First-principles data

formula  system  functional  remark  adsorbate binding energy E$_b$ (more negative = stronger binding) [eV]
SF$_6$ on Si(100)(2×1) with a single OH and a single H on each dimer, the OH groups aligned on one side of the row  coverage 0.85 × 10¹⁴ cm⁻², molecular state  ωB97M-V//r2SCAN+rVV10  not checked against measurements; at best metastable, as a reacted form is lower in r2SCAN+rVV10  -0.26
MgCp2 adsorbed on α-cristobalite SiO2(101) with 4.9 Si-CH3 per nm²  coverage 0.61 × 10¹⁴ cm⁻², molecular state  RPBE-D3//r2SCAN+rVV10  not checked against measurements  -0.49
O$_2$ adsorbed on OH-terminated amorphous Al$_2$O$_3$ (7.2 OH nm⁻²)  coverage 0.90 × 10¹⁴ cm⁻², molecular state  RPBE-D3//r2SCAN+rVV10  not checked against measurements; one small patch, and a learned potential made the glass; the surface is metastable, as it has a lower form  -0.10
tricarbonyl(1,3-cyclohexadiene)ruthenium adsorbed on Mo(110), with half a layer of O in threefold hollows (2×1)  coverage 0.89 per nm², intact  vdW-DF2  not checked against measurements; at best metastable, as a reacted form is lower in r2SCAN+rVV10  -0.18
NH$_2$ adsorbed on Ru(0001) precovered with 1 ML H in fcc hollows  coverage 0.99 × 10¹⁴ cm⁻², molecular state  vdW-DF2  not checked against measurements; at best metastable, as a reacted form is lower in r2SCAN+rVV10; a bond of the surface opens  -1.70
Zr(NMe2)4 adsorbed on fluorinated monoclinic HfO2(-111), with 18.3 F per nm²  coverage 0.76 × 10¹⁴ cm⁻², molecular state  r2SCAN+rVV10  not checked against measurements; the surface is metastable, as it has a lower form; a bond of the surface opens  -2.81